DFT results

cubic AlP (F-43m), fully relaxed (111)[11-2] shear deformation | r2SCAN meta-GGA | shear stress (true) at 1.4% applied shear strain: 0.57 GPa | shear stress (true) at 3.5% applied shear strain: 1.38 GPa | shear stress (true) at 7% applied shear strain: 2.60 GPa | shear stress (true) at 10.5% applied shear strain: 3.64 GPa | shear stress (true) at 14% applied shear strain: 4.53 GPa | shear stress (true) at 17.5% applied shear strain: 5.27 GPa
VAl3 (I4/mmm), D022 structure, in shear on (001) along [010], other stresses relaxed | DFT (PBEsol) | shear stress (true) at 21% applied shear strain: 16.8 GPa
GaAs (F-43m), ordered Mn-for-Ga substitution (1 per 8 Ga sites), neutral Ga₇MnAs₈ supercell, space group F-43m, (111)[11-2] shear, all other stress components relaxed | r2SCAN meta-GGA | shear stress (true) at 35.9% applied shear strain: 5.37 GPa | shear stress (true) at 36.8% applied shear strain: 5.21 GPa | shear stress (true) at 38.5% applied shear strain: 5.09 GPa
cubic TiN (Fm-3m), fully relaxed (111)[11-2] shear deformation | r2SCAN meta-GGA (remark: past the first instability in r2SCAN) | shear stress (true) at 38.5% applied shear strain: 49.1 GPa | shear stress (true) at 42% applied shear strain: 50.0 GPa | shear stress (true) at 45.5% applied shear strain: 50.4 GPa | shear stress (true) at 49% applied shear strain: 50.1 GPa | shear stress (true) at 52.5% applied shear strain: 49.2 GPa
cubic RhSi (P2₁3), B20 structure, shear strain on (001) in the [010] direction, with all other stresses relaxed | DFT (PBEsol) | shear stress (true) at 15.8% applied shear strain: 11.1 GPa | shear stress (true) at 16.6% applied shear strain: 11.0 GPa | shear stress (true) at 17.5% applied shear strain: 10.5 GPa
hexagonal BN (P6₃mc), B4 structure, fully relaxed (pure) shear in the (10-10)[-12-10] system | RPBE | shear stress (true) at 21% applied shear strain: 65.3 GPa | shear stress (true) at 22.8% applied shear strain: 66.6 GPa | shear stress (true) at 23.6% applied shear strain: 65.9 GPa
cubic CoSi₂ (Fm-3m), CaF2-type, under pure shear stress on (110) along [001] | r2SCAN meta-GGA (remark: the structure may change to another form before the highest stress; past the first instability in r2SCAN) | shear stress (true) at 14.9% applied shear strain: 9.44 GPa | shear stress (true) at 15.8% applied shear strain: 9.43 GPa | shear stress (true) at 16.6% applied shear strain: 9.69 GPa | shear stress (true) at 17.5% applied shear strain: 10.4 GPa | shear stress (true) at 21% applied shear strain: 13.8 GPa | shear stress (true) at 24.5% applied shear strain: 17.0 GPa
Ge (Fd-3m), ordered alloy with As on 1 of 16 Ge sites, neutral Ge15As cell of symmetry F-43m, in shear on (111) along [11-2], other stresses relaxed | r2SCAN meta-GGA | shear stress (true) at 21% applied shear strain: 4.59 GPa | shear stress (true) at 24.5% applied shear strain: 5.04 GPa | shear stress (true) at 28% applied shear strain: 5.32 GPa | shear stress (true) at 31.5% applied shear strain: 5.41 GPa | shear stress (true) at 33.2% applied shear strain: 5.39 GPa | shear stress (true) at 35% applied shear strain: 5.44 GPa
hexagonal WS₂ (P6₃/mmc), 2H polytype, pure shear stress on the (0001) plane in the [2-1-10] direction | optB88-vdW | shear stress (true) at 7.9% applied shear strain: 0.55 GPa | shear stress (true) at 8.8% applied shear strain: 0.52 GPa | shear stress (true) at 10.5% applied shear strain: 0.43 GPa
tetragonal TiAl (P4/mmm), L10 phase, relaxed shear along [1-10] on the (110) plane | RPBE | shear stress (true) at 21% applied shear strain: 6.64 GPa | shear stress (true) at 22.1% applied shear strain: 6.70 GPa | shear stress (true) at 24.5% applied shear strain: 6.52 GPa | shear stress (true) at 28% applied shear strain: 4.86 GPa
cubic AlN (F-43m), fully relaxed (111)[-1-12] shear deformation | RPBE (remark: past the first instability in r2SCAN) | shear stress (true) at 21% applied shear strain: 23.9 GPa | shear stress (true) at 24.5% applied shear strain: 27.5 GPa | shear stress (true) at 28% applied shear strain: 30.3 GPa | shear stress (true) at 31.5% applied shear strain: 32.1 GPa | shear stress (true) at 35% applied shear strain: 32.7 GPa | shear stress (true) at 38.5% applied shear strain: 32.2 GPa
HfB2 (P6/mmm), AlB2-type structure, in shear on (10-10) along [-12-10], other stresses relaxed | DFT (PBEsol) | shear stress (true) at 1.4% applied shear strain: 3.87 GPa | shear stress (true) at 3.5% applied shear strain: 9.64 GPa | shear stress (true) at 7% applied shear strain: 19.0 GPa | shear stress (true) at 10.5% applied shear strain: 27.8 GPa | shear stress (true) at 14% applied shear strain: 35.6 GPa | shear stress (true) at 17.5% applied shear strain: 41.9 GPa
TaN (P-62m), ε-phase structure, in shear on (01-10) along [2-1-10], other stresses relaxed | r2SCAN meta-GGA | shear stress (true) at 1.4% applied shear strain: 2.41 GPa | shear stress (true) at 3.5% applied shear strain: 6.01 GPa | shear stress (true) at 7% applied shear strain: 11.9 GPa | shear stress (true) at 10.5% applied shear strain: 17.6 GPa | shear stress (true) at 14% applied shear strain: 22.8 GPa | shear stress (true) at 17.5% applied shear strain: 27.7 GPa
CdSe (F-43m), in shear on (111) along [1-10], other stresses relaxed | RPBE | shear stress (true) at 21% applied shear strain: 1.93 GPa | shear stress (true) at 24.5% applied shear strain: 2.13 GPa | shear stress (true) at 28% applied shear strain: 2.30 GPa | shear stress (true) at 31.5% applied shear strain: 2.42 GPa | shear stress (true) at 35% applied shear strain: 2.50 GPa | shear stress (true) at 36.9% applied shear strain: 2.51 GPa
PdSi (Pnma), MnP-type structure, axes b < a < c, in shear on (001) along [010], other stresses relaxed | r2SCAN meta-GGA (remark: the structure may change to another form before the highest stress; past the first instability in r2SCAN) | shear stress (true) at 17.5% applied shear strain: 7.59 GPa | shear stress (true) at 21% applied shear strain: 8.08 GPa | shear stress (true) at 24.5% applied shear strain: 8.76 GPa | shear stress (true) at 26.6% applied shear strain: 8.89 GPa | shear stress (true) at 28% applied shear strain: 8.87 GPa | shear stress (true) at 29.8% applied shear strain: 8.54 GPa
CaO (Fm-3m), in shear on (111) along [11-2], other stresses relaxed | DFT (PBEsol) | shear stress (true) at 1.4% applied shear strain: 1.16 GPa | shear stress (true) at 3.5% applied shear strain: 2.93 GPa | shear stress (true) at 7% applied shear strain: 5.90 GPa | shear stress (true) at 10.5% applied shear strain: 8.78 GPa | shear stress (true) at 14% applied shear strain: 11.5 GPa | shear stress (true) at 17.5% applied shear strain: 13.9 GPa
trigonal SnS₂ (P-3m1), 1T phase, slip plane (0001), shear direction [2-1-10], remaining stresses relaxed to zero | r2SCAN+rVV10 (remark: the indices depend on the axes' setting, which may be turned 180° about c from the usual one) | shear stress (true) at 8.8% applied shear strain: 0.43 GPa | shear stress (true) at 10.5% applied shear strain: 0.38 GPa
InAs (F-43m), in shear on (001) along [110], other stresses relaxed | RPBE | shear stress (true) at 1.4% applied shear strain: 0.45 GPa | shear stress (true) at 3.5% applied shear strain: 1.12 GPa | shear stress (true) at 7% applied shear strain: 2.20 GPa | shear stress (true) at 10.5% applied shear strain: 3.22 GPa | shear stress (true) at 14% applied shear strain: 4.13 GPa | shear stress (true) at 17.5% applied shear strain: 4.89 GPa
cubic AlAs (F-43m), fully relaxed (110)[1-10] shear deformation | RPBE | shear stress (true) at 21% applied shear strain: 4.92 GPa | shear stress (true) at 24.5% applied shear strain: 5.47 GPa | shear stress (true) at 28% applied shear strain: 5.94 GPa | shear stress (true) at 31.5% applied shear strain: 6.33 GPa | shear stress (true) at 35% applied shear strain: 6.50 GPa | shear stress (true) at 38.5% applied shear strain: 6.57 GPa
cubic Mo₃Al (Pm-3n), Cr₃Si structure, sheared on the (001) plane in the [110] direction, all other stresses zero | DFT (PBEsol) | shear stress (true) at 21% applied shear strain: 19.5 GPa | shear stress (true) at 24.5% applied shear strain: 21.3 GPa | shear stress (true) at 28% applied shear strain: 22.3 GPa | shear stress (true) at 31.5% applied shear strain: 22.6 GPa | shear stress (true) at 35% applied shear strain: 21.9 GPa
hexagonal Co (P6₃/mmc), fully relaxed (0001)[1-100] shear deformation | RPBE | shear stress (true) at 1.4% applied shear strain: 1.27 GPa | shear stress (true) at 3.5% applied shear strain: 3.09 GPa | shear stress (true) at 5.2% applied shear strain: 4.42 GPa | shear stress (true) at 6.1% applied shear strain: 4.93 GPa | shear stress (true) at 7% applied shear strain: 5.30 GPa | shear stress (true) at 8.8% applied shear strain: 5.45 GPa
cubic NiSi₂ (Fm-3m), CaF2-type, under pure shear stress on (001) along [100] | r2SCAN meta-GGA | shear stress (true) at 1.4% applied shear strain: 1.40 GPa | shear stress (true) at 3.5% applied shear strain: 3.18 GPa | shear stress (true) at 7% applied shear strain: 5.36 GPa | shear stress (true) at 10.5% applied shear strain: 7.55 GPa | shear stress (true) at 14% applied shear strain: 9.48 GPa | shear stress (true) at 17.5% applied shear strain: 10.8 GPa
cubic ZnS (F-43m), fully relaxed (111)[11-2] shear deformation | r2SCAN meta-GGA | shear stress (true) at 42% applied shear strain: 5.52 GPa | shear stress (true) at 45.5% applied shear strain: 5.77 GPa | shear stress (true) at 49% applied shear strain: 5.99 GPa | shear stress (true) at 52.5% applied shear strain: 6.09 GPa | shear stress (true) at 56% applied shear strain: 6.04 GPa | shear stress (true) at 59.5% applied shear strain: 5.58 GPa
monoclinic Ni₃Sn₄ (C2/m), Ni3Sn4-type structure, axes b < c < a, β = 105°, in shear on (010) along [001], other stresses relaxed | RPBE | shear stress (true) at 1.4% applied shear strain: 0.69 GPa | shear stress (true) at 3.5% applied shear strain: 1.68 GPa | shear stress (true) at 7% applied shear strain: 3.26 GPa | shear stress (true) at 10.5% applied shear strain: 4.62 GPa | shear stress (true) at 14% applied shear strain: 5.67 GPa | shear stress (true) at 17.5% applied shear strain: 6.31 GPa